According to hybrid DFT (HSE06), monoclinic Rb2PbSn2Se4 in C2/m has a calculated band gap Eg of 1.15 eV.
According to hybrid DFT (HSE06), monoclinic K3USn2S6 in C2/m has a calculated band gap Eg of 1.67 eV.
At the hybrid DFT (HSE06) level, orthorhombic Ba2YMnTe5 in Cmc2_1 shows a calculated band gap Eg of 0.00 eV.
At the DFT (r2SCAN) level, orthorhombic RhPdPt4 in Fddd shows a calculated band gap Eg of 0.00 eV.
At the hybrid DFT (HSE06) level, monoclinic Li4Ca3Cr2N6 in C2/m shows a calculated band gap Eg of 1.21 eV.
At the DFT (r2SCAN) level, rhombohedral Eu6RuO12 in R-3 shows a calculated band gap Eg of 0.00 eV.
At the r2SCAN+rVV10 level, orthorhombic Ba5In4Po4S7 in Imm2 shows a calculated band gap Eg of 1.16 eV.
According to hybrid DFT (HSE06), monoclinic RbAgInF6 in C2 has a calculated band gap Eg of 2.88 eV.
At the hybrid DFT (HSE06) level, cubic FrLiMoO4 in F-43m shows a calculated band gap Eg of 5.94 eV.
According to GW (G0W0 from r2SCAN), orthorhombic MgSn2O5 in Cmcm has a calculated band gap Eg of 4.39 eV.
According to hybrid DFT (HSE06), rhombohedral NaBa3SbO6 in R-3c has a calculated band gap Eg of 4.69 eV.
According to hybrid DFT (HSE06), orthorhombic LaAs3O9 in Cmcm has a calculated band gap Eg of 2.95 eV.
According to hybrid DFT (HSE06), C19H11NO3 in P-1 has a calculated band gap Eg of 2.83 eV.
At the hybrid DFT (HSE06) level, rhombohedral K2PbAs2O7 in R32 shows a calculated band gap Eg of 4.52 eV.
At the hybrid DFT (HSE06) level, Cs3TbBi2Te6 in C2/m (remark: 4f levels left out) shows a calculated band gap Eg of 2.23 eV.
According to hybrid DFT (HSE06), cubic LiNpF6 in Fm-3m has a calculated band gap Eg of 3.44 eV.
According to hybrid DFT (HSE06), cubic NiSi64 in P-43m has a calculated band gap Eg of 0.99 eV.
According to hybrid DFT (HSE06), rhombohedral Na4Y3ScS8 in R-3m has a calculated band gap Eg of 3.05 eV.
According to hybrid DFT (HSE06), Ca2YScS4 in P2/m has a calculated band gap Eg of 0.00 eV.
At the DFT (r2SCAN) level, monoclinic Pd4Cu5As in C2/m shows a calculated band gap Eg of 0.00 eV.
At the hybrid DFT (HSE06) level, Na3NdAc2Te6 in C2/m (remark: 4f levels left out) shows a calculated band gap Eg of 2.07 eV.
According to hybrid DFT (HSE06), β-Na2CuP2O7 has a calculated band gap Eg of 4.32 eV.
At the DFT (r2SCAN) level, triclinic ordered Ge0.0625Si0.9375 in P-1 shows a calculated band gap Eg of 0.76 eV.
According to DFT (r2SCAN), trigonal BaPrNpO6 in P-31c (remark: 4f levels left out) has a calculated band gap Eg of 1.50 eV.